compound; space group; system; method; remark; result
a single Rh adatom on Rh(100); -; -; transition-state theory on RPBE with r2SCAN+rVV10's prefactor; "the same calculation in r2SCAN+rVV10 missed its lab check on barriers; the prefactor is assumed, and may be tenfold off"; "exchange rate per path with a surface atom at 25 °C 1.3e-06 s⁻¹; exchange rate per path with a surface atom at 100 °C 0.0061 s⁻¹; exchange rate per path with a surface atom at 250 °C 96 s⁻¹; exchange rate per path with a surface atom at 400 °C 20000 s⁻¹"
La substituting for Zr paired with an O vacancy at the 180° domain wall on (100) in polar orthorhombic (Pca2₁) ZrO₂; -; tetragonal mode preserved across the wall, polar layers in registry, charge state +1, defect pair at (0, 0, 0) and (0.25, -0.25, 0.25) in the nonpolar parent cell, 3-fold coordinated O site, one pair per 51 Å² of wall, wall motion with O remaining inside its cation tetrahedron; LDA on r2SCAN+rVV10 geometries; "not checked against measurements; depends on the cell's width"; Eb of the pristine domain wall (same wall area) 0.186 eV
process H₂O₂ + Si(OH)₃(SnH₃) → H₂O + Si(OH)₃(OSnH₃) in the aqueous phase; -; 1 M undissociated species in pure water, implicit solvent only; ωB97M-V/SMD//B3LYP-D4; checked against only a few measurements; "reaction free energy at 25 °C -469.2 kJ/mol; ΔE_elec of reaction -485.6 kJ/mol"
O vacancy that has trapped two H in amorphous In–Ga–Zn oxide of composition In:Ga:Zn = 3:1:2; -; averaged over sites; DD-PBE0 + transition-state theory with r2SCAN prefactors; "a learned potential made the glass; not checked against measurements; in r2SCAN it would probably ionise first at some sites; a larger cell would probably lower r2SCAN's barrier at some sites"; "log10(Γ/s⁻¹) of the minimum-barrier 2 H(metal) → H(metal) + hydroxyl transition, q = 0, T = 100 °C -1.8; log10(Γ/s⁻¹) of the minimum-barrier 2 H(metal) → H(metal) + hydroxyl transition, q = 0, T = 250 °C 2.4; log10(Γ/s⁻¹) of the minimum-barrier 2 H(metal) → H(metal) + hydroxyl transition, q = 0, T = 400 °C 4.8"
hydroxylated hexagonal La₂O₃(0001) (rearranged, surface OH) with 5.0 HCl/nm² adsorbed; -; surface area of 1.20 nm² per cell; HSE06//r2SCAN+rVV10; a rebuilt layer, which a real surface needn't reach; "E_VBM − E_vac for the upper half of the slab -8.48 eV; vacuum-referenced CBM projected on the upper half of the slab -2.99 eV"
surface reaction CH₃C(CH)O_ads → CH₃C(C)O_ads + H_ads on single-crystal Co(0001); -; -; rev-vdW-DF2; not checked against measurements; ΔE_rxn (species adsorbed separately) 0.13 eV
InGaZnO₄ in the amorphous phase; -; "O atom (of a hydroxyl; neighbours Zn at 2.04 Å (which has 5 O), Ga at 2.17 Å (6 O), In at 2.32 Å (6 O); H at 0.986 Å; 0.99 Å from the defect) at interstitial H (charge +1; as a hydroxyl; nearest metals Zn at 2.2 Å, In at 2.6 Å, Ga at 2.7 Å, In at 2.8 Å and Ga at 2.9 Å)"; r2SCAN with a full core hole; "such values missed their lab check; a learned potential made the glass"; "O K-edge onset energy relative to that of the same atom in the defect-free cell 1.37 eV; E_centroid(with defect) − E_centroid(without defect) for the same atom's O K-edge absorption 0.58 eV"
clean W(110) surface; -; "reaction Hf(NMe2)4 → Hf(NMe2)3* + NMe2* (Hf(NMe2)4 = tetrakis(dimethylamido)hafnium) at a full inhibitor layer of methanethiol (bound by MeSH → CH3S* + ½ H2; 8.1 per nm²), 1.48 nm² supercell, gas pressure 10 Pa"; transition-state theory on r2SCAN+rVV10; "not checked against measurements; from a constrained structure, not a true saddle; the final products' energy is unknown; with estimated vibrations"; "log₁₀ of the net reaction rate per surface site (s⁻¹) at 150 °C, side reactions ignored -62.8; log₁₀ of the net reaction rate per surface site (s⁻¹) at 250 °C, side reactions ignored -52.1; log₁₀ of the net reaction rate per surface site (s⁻¹) at 350 °C, side reactions ignored -44.9"
amorphous In-Ga-Zn-O (In:Ga:Zn = 1:1:4); -; "Ga atom (bonded to 4 O; 2.97 Å from the defect) at interstitial H (charge -1; as a hydroxyl; nearest metals Ga at 2.4 Å, Zn at 2.5 Å, Zn at 2.6 Å, Ga at 2.8 Å and Ga at 3.0 Å)"; LAK on r2SCAN geometries; "such values missed their lab check; a learned potential made the glass; it may ionize in a larger cell; metals trap two of the electrons, and in HSE06 such forms are almost never as stable as charge +1"; C_Q(⁷¹Ga) -8.9 MHz
amorphous Al₂O₃ (7.2 OH/nm²) after the reaction O-H* + Ru(PhEt)(Et-chd) → O-Ru(PhEt)(Et-chd·H)*; -; reaction Ru(PhEt)(Et-chd·H)* + H2 → Ru(Et-chd·H)(H2)* + PhEt (with further changes of bonds), A = 1.11 nm² per cell; rev-vdW-DF2//r2SCAN+rVV10; "not checked against measurements; a higher saddle may lie on the way; a lower path may exist; one patch of a glass that a learned potential made; the slab has a lower form"; "reaction barrier from the adsorbed state 0.41 eV; ΔETS (vs. separated reactants) 0.30 eV"
inward transport of boron atoms at the (111)-oriented copper surface; -; boron coverage 2.0 nm⁻², from the most favorable site on the surface to the most favorable one at most 2.15 Å beneath it; r2SCAN+rVV10 + harmonic transition-state theory on rescaled rev-vdW-DF2 geometries and vibrations; not checked against measurements; "log10 k (k in s⁻¹) at 200 °C 8.7; log10 k (k in s⁻¹) at 300 °C 9.5; log10 k (k in s⁻¹) at 400 °C 10.0"
tantalum mononitride; P6̄m2, hexagonal; Ta lattice sites left vacant at random, 2.9 defects per 100 lattice sites, i.e. 6% of the Ta sublattice; r2SCAN on PBEsol geometries; -; g(EF), electronic density of states per atom at the Fermi level 0.15 states/(eV atom)
α-AlF₃(011̄2) at its fivefold-coordinated site; -; reaction Al* + 3 F* + 3 SiI4(g) → Al vacancy + AlI3(g) + 3 SiFI3(g) at a top Al atom (originally bonded to 5 F), surface area of 1.92 nm² per cell; ωB97M-V//r2SCAN+rVV10; r2SCAN+rVV10 missed its lab check on which materials etch; overall reaction energy per atom removed 4.71 eV
a-HfO₂ slab with 6.7 surface OH per nm²; -; "reaction [I]* + Hf(NMe2)4 → NMe2* + [I]Hf(NMe2)3 (Hf(NMe2)4 = tetrakis(dimethylamido)hafnium) at a full inhibitor layer of iodoethane (bound by EtI → C2H5* + I*; 1.7 per nm²), less one molecule per cell,, A = 1.19 nm² per cell"; HSE06-D3(BJ)//r2SCAN+rVV10; "not checked against measurements; in the adsorbed product the ligand only bridges to the surface; one patch of a glass that a learned potential made; other bonds change too"; ΔE, separated reactants → adsorbed products -1.97 eV
gallium(III) nitride; -; V_N, net spin moment: 0 μB for charge +1, 1 μB for charge 0; hybrid DFT (HSE06); "from an extrapolated curve; such values missed their lab check"; "E_rel (q = 0, from the q = +1 geometry) 0.65 eV; SHR in charge state 0, from the geometry of charge state +1 22"
atomic S adsorbed on α-cristobalite SiO2(101) with 2.4 OSiMe3 and 2.4 OH per nm²; -; coverage 0.61 per nm², reacted: CH3S (with CH3 from the surface, on Si); HSE06-D3//r2SCAN+rVV10; "not checked against measurements; one of several forms of this termination; other products may be lower"; E_ads for reactive adsorption from the gas phase (negative if exothermic) -3.32 eV